First-principles data

clean Si(001) 2×1, reaction Si3H8(g) → SiH(SiH3)2* + H* (dissociative adsorption) at neighbouring atoms of two dimers in one row (bare Ge and bare Ge), 2.36 nm² supercell by RPBE//r²SCAN+rVV10 (remark: not checked against measurements) -> adsorption energy before reaction (negative if bound) 0.22 eV
Ru_S in free-standing monolayer 2H-WS₂ by r²SCAN+rVV10 (remark: not checked against measurements) -> formation energy when neutral (from hcp Ru and α-S) 4.90 eV
B3 AlP, As dopant on a P site (As_{P}), neutral charge state by r²SCAN + T-matrix and Boltzmann transport (remark: this method missed its lab check) -> κL at 300 K with 1 × 10¹⁷ defects/cm³ 106 W/(m K), κph (T = 300 K, n_def = 1 × 10¹⁸ cm⁻³) 105 W/(m K), lattice heat conductivity for 1 × 10¹⁹ defects per cubic centimeter at 300 K 96.3 W/(m K), κL at 300 K with 1 × 10²⁰ defects/cm³ 62.6 W/(m K), κph (T = 300 K, n_def = 1 × 10²¹ cm⁻³) 25.1 W/(m K)
Al₃Sc (Pm3̄m), Fe dopant on an Al site (Fe_{Al}), chemical-potential range limited by precipitation of the pure elements or by vacancies forming spontaneously, without other compounds as competing phases by RPBE on r²SCAN geometries (remark: not checked against measurements) -> heat of solution of bulk iron at the Al-rich limit 0.32 eV, heat of solution of bulk iron at the Sc-rich limit -0.26 eV
gaseous ZrCl3(py), name: trichloro(pyridine)zirconium by ωB97M-V//ωB97X-D3(BJ) (remark: not checked against measurements) -> adiabatic electron affinity including structural rearrangement of the anion 2.18 eV
Gd–Ge co-doped polar o-phase Hf₀.₅Zr₀.₅O₂ (Pca2_1) with Gd on 6.25% and Ge on 3.12% of cation sites, compensated by vacancies on 1.56% of O sites, fully relaxed at zero stress, one Zr₁₅Hf₁₄Gd₂GeO₆₃ special quasirandom structure, uniform switching path that exchanges the polar and spacer layers by r²SCAN+rVV10 (remark: not checked against measurements) -> polarization reversal barrier 38.2 meV per formula unit, energy of the polarization-reversed state with respect to the starting state, for a fixed dopant arrangement 23.0 meV per formula unit, spontaneous polarisation along c, taken as half the switched charge 45.7 μC/cm2
amorphous Si₃N₄ surface with 4.3 NH₂ nm⁻² and 4.3 NH nm⁻², reaction [CH3O3S]* + HfCl4 → Cl* + [CH3O3S]HfCl3 at a full inhibitor layer of methanesulfonic acid (bound by MeSO3H + NH2* → CH3SO3* + NH3; 3.4 per nm²), less one molecule per cell,, A = 1.16 nm², P = 10 Pa by transition-state theory on HSE06-D3(BJ)//r²SCAN+rVV10 (remark: not checked against measurements; its edge-sharing tetrahedra may be unusually reactive; one patch of a glass that a learned potential made; the slab has a lower form; with estimated vibrations) -> log10(r_net / s⁻¹) per site at 150 °C, competing reactions neglected -10.3, log10(r_net / s⁻¹) per site at 250 °C, competing reactions neglected -6.6, log10(r_net / s⁻¹) per site at 350 °C, competing reactions neglected -5.7
gaseous AlH2(NMe2), name: (dimethylamido)dihydridoaluminium by PBE0-D3(BJ)//ωB97X-D3(BJ) -> vertical ionization energy 8.41 eV
amorphous SiBCN with 8% H (modelled as Si28B24N54C8H10), one CO molecule, at one cell's lowest site, centred 3.12 Å from the nearest atom of the undisturbed glass, closest contact C to H 2.69 Å, at rest by r²SCAN+rVV10 (remark: the glass is a bond-switching model; for the intact gas, which may also react with the glass) -> rigid-host harmonic ω_max of the guest 2200 cm-1, 2nd highest harmonic frequency from the guest-only partial Hessian 190 cm-1, rigid-host harmonic frequency ω of guest mode 3 (in descending order of frequency) 160 cm-1, 4th largest harmonic wavenumber of the guest species with the host immobilized 130 cm-1, 5th largest harmonic wavenumber of the guest species with the host immobilized 90 cm-1, 6th largest harmonic wavenumber of the guest species with the host immobilized 70 cm-1
α-cristobalite SiO2(101) with 4.9 single silanols per nm², O atom (in C3H11HfO3Si; bonded to Si and Hf) of the adsorbed product of the step Hf-O-H* + SiMe3(NMe2) → Hf-O-SiMe3* + HNMe2 (earlier: HfCl4 binds at O-H and loses Cl as HCl, then H2O replaces the grafted group's Cl with OH, releasing HCl (three times)), coverage 0.61 per nm² by r²SCAN+rVV10 (remark: the product may have lower forms) -> oxygen–silicon bond length 1.66 Å, oxygen–hafnium bond length 1.92 Å, vertical distance above the highest heavy atom of the adsorbate-free surface 2.5 Å
gas-phase dissociative ionization e⁻ + CH2NMe2 → CH3N(CH)CH3 + H⁺ + 2 e⁻, parent molecule: dimethylaminomethyl radical by B2GP-PLYP-D3(BJ)//ωB97X-D3(BJ) (remark: not checked against measurements) -> reaction threshold energy from thermochemistry at 0 K 16.59 eV
gaseous YCl2, name: yttrium dichloride by binary-encounter-Bethe (BEB) theory on Hartree-Fock orbitals with an ωB97M-V threshold (remark: not checked against measurements; Hartree-Fock's electronic state may differ from DFT's) -> total electron ionization cross section at 50 eV 10.9 Å², total electron ionization cross section at 70 eV 11.0 Å², total electron ionization cross section at 100 eV 10.4 Å², total electron ionization cross section at 200 eV 7.92 Å², total electron ionization cross section at 500 eV 4.51 Å², total electron ionization cross section at 1000 eV 2.70 Å²
NiAl (Pm-3m), Mg on Ni's site, rich limits set by the pure elements or spontaneous vacancies, ignoring other compounds by RPBE on r²SCAN geometries (remark: not checked against measurements) -> heat of solution of bulk magnesium at the Ni-rich limit 2.00 eV, heat of solution of bulk magnesium at the Al-rich limit 0.96 eV
antipolar orthorhombic (Pbca) Hf0.5Zr0.5O2 with Cd on 3.12% of the cation sites and compensating vacancies on 1.56% of the O sites, stress-free, one quasi-random Zr16Hf15CdO63 cell by PBEsol (remark: not checked against measurements) -> computed VBM–CBM gap (counting any defect levels) 3.37 eV
HCHO/α-Al₂O₃(0001) adsorption system, bare surface, adsorbed without dissociation, 0.73/nm² by ωB97M-V//r²SCAN+rVV10 -> adsorption energy E_ads (negative = exothermic) -1.63 eV
amorphous MoO₃ with 4.1 OH/nm² (model of the native oxide on Mo), reaction O-H* + Ru(tmm)(CO)3 → O-Ru(CO)3(tmm·H)* (Ru(tmm)(CO)3 = tricarbonyl(trimethylenemethane)ruthenium) at a full inhibitor layer of 3-hexyne (bound by hexyne + H* → C6H11*; 2.7 per nm²), surface cell area 1.46 nm² by HSE06-D3(BJ)//r²SCAN+rVV10 (remark: not checked against measurements; a structure isn't fully relaxed; from a constrained structure, not a true saddle; one patch of a glass that a learned potential made) -> apparent activation energy relative to the separated reactants 1.39 eV, activation barrier from the adsorbed state 1.94 eV, ΔETS, inhibited minus uninhibited surface, each at its best site 1.40 eV